- thermal ALD of Mo on Mo(110) from MoO2Cl2, then CH3CH(CH3)OH, doses: 10 Pa for 2 s then 100 Pa for 10 s, with 5 s purges: a mean-field microkinetic model on r2SCAN+rVV10//rev-vdW-DF2 (worse than guessing on published processes) (remark: this model missed its lab check; saturation is unsure, as dense layers rebuild the surface; no growth of Mo, with solid MoO2 favoured; that may be false, as this functional puts deposition too far uphill) net areal density of Mo atoms added per cycle at 300 °C 0.00 atoms/nm², net areal density of Mo atoms added per cycle at 400 °C 0.00 atoms/nm²